Computed values

- Ta5GaGe2 (I4/mcm): r2SCAN formation energy -0.4 eV atom⁻¹
- titanium molybdenum telluride (Ti<sub>4</sub>MoTe<sub>4</sub>) (I4/m, no. 87): PBEsol formation energy -0.7 eV atom⁻¹
- Ba<sub>3</sub>Ca<sub>2</sub>Si<sub>2</sub>N<sub>6</sub> (C2/c, no. 15): r2SCAN formation energy -1.2 eV atom⁻¹
- yttrium scandium antimonide (Y<sub>3</sub>Sc<sub>2</sub>Sb<sub>3</sub>) (P6<sub>3</sub>/mcm, no. 193), spin-unpolarized: r2SCAN+rVV10 formation energy -1.1 eV atom⁻¹
- thallium scandium sulfide (TlScS<sub>2</sub>) (R-3m, no. 166): HSE06 formation energy -1.5 eV atom⁻¹
- strontium calcium fluoride (Sr<sub>2</sub>CaF<sub>6</sub>) (Immm, no. 71): r2SCAN formation energy -4.2 eV atom⁻¹
- SrTa2O6 (Pm-3): r2SCAN+rVV10 formation energy -3.3 eV atom⁻¹
- iron diselenide (Pa-3, no. 205): r2SCAN formation energy -0.3 eV atom⁻¹ [experiment: FeSe2 (phase not stated): formation enthalpy = -108.7 kJ/mol (298.15 K, derived from measured decomposition enthalpy at 857 K, decomposition calorimetry)]